A neutral Co-on-Ga antisite (12-fold site) in Zr3Co2Ga4 (P-6) (27-atom cell) was studied in r2SCAN (remark: doubtful), where its spin polarisation of the electronic states near the Fermi level equals -8.92 %, its M_tot per cell equals 2.783 μB and its largest single-site spin moment (m_max) equals 1.943 μB.

Within GW (G0W0 from HSE06), substitutional Ag on the Ca site in pyrochlore Ca2Nb2O7 (1 out of 8) (remark: doubtful) is found to have a calculated largest gap near E_F of 2.560 eV. Measurements on undoped Ca2Nb2O7 (phase not stated) find a band gap of 4.3 eV (powder).

A neutral vacant C site (site 4 of 6) in trigonal TiSi4TaC6 (P3m1, trigonal) (supercell of 48 atoms) was studied in r2SCAN, where its DOS within ~0.4 eV of E_F equals 0.205 states/eV per atom.

Within PBEsol, ZrV4IrGa2 (I4/mmm) is found to have a calculated band gap of 0.00 eV.

A neutral vacant P site in orthorhombic Sc3P (Pnma, orthorhombic) (32-atom cell, Sc-rich growth conditions) was studied in PBEsol, where its E_f equals 0.89 eV.

Substitutional Pb on the Ga site (site 2 of 5) in monoclinic ordered GaAs0.8Sb0.2 (Cm, monoclinic) (1 out of 15) was studied in PET-MAD-S 1.6+D3(BJ) (machine-learned potential), where its energy of substitution equals 1.57 eV.

Within PBEsol, substitutional Pd on the Si site in tetragonal Hf2Si (I4/mcm, tetragonal) (1 out of 8) is found to have an energy of substitution of 1.57 eV.

A neutral vacant Zn site in tetragonal MgLaZnIn2 (I-4m2, tetragonal) (25-atom supercell, elemental reference states) was studied in SOGGA (remark: doubtful: it includes the strain energy of another functional's geometry), where its E_f equals 1.47 eV.

The (010) facet of orthorhombic CdZn2Te3 (Imm2, orthorhombic) (film 19.7 angstroms in thickness) was studied in PBEsol, where its surface formation energy equals 0.32 J m-2.

Within r2SCAN, the (100) surface of Rb2VCl4Br2 (I4/mmm) (10.6 Å film) is found to have a mean NN distance of 2.603 angstrom, a vertical distance between the film's topmost and bottommost nuclei of 10.45 angstrom and a closest atom–atom distance of 2.268 angstrom.

Within PET-MAD-S 1.6 (machine-learned potential), monoclinic Ba8ZnGa2 (C2/m, monoclinic) is found to have a Voigt–Reuss–Hill shear modulus of 7.30 GPa, a polycrystalline Young's modulus (Hill) of 18.44 GPa, a ν (Hill average) of 0.262, a speed of sound (longitudinal, polycrystalline) of 2.237 km s⁻¹, a transverse acoustic velocity v_T in polycrystalline form of 1.270 km s⁻¹ and a Debye characteristic temperature from elastic data of 119.6 K.

Within HSE06, substitutional Ca on the Sn site in alpha-SnS (1 out of 16) is found to have a calculated largest gap near E_F of 1.379 eV and a calculated E_LUMO − E_HOMO of 1.379 eV. In experiments on undoped SnS (orthorhombic, Pnma), the band gap is 1.08 eV (single crystal, 300 K, indirect, optical absorption).

A neutral vacant Mg site in monoclinic Na2MgZrSe4 (P2/m, monoclinic) (supercell of 32 atoms) was studied in r2SCAN (remark: doubtful), where its M_tot per cell equals 0.490 μB and its largest single-site spin moment (m_max) equals 0.058 μB.

Within HSE06, substitutional W on the Nb site (6-fold site) in rhombohedral Nb2V2C3 (R3m, rhombohedral) (1 out of 8) is found to have an energy of substitution of 1.27 eV.

Within PET-OMat-S+D3(BJ) (machine-learned potential), substitutional Co on the Zn site in stannite Cu2ZnGeTe4 (1 out of 4) is found to have an energy of substitution of 1.06 eV.

hexagonal Ta4SnC2As (P-6m2, hexagonal) was studied in PET-MAD-S 1.6 (machine-learned potential) (remark: without LO-TO splitting), where its top zone-centre optical mode equals 561 1/cm.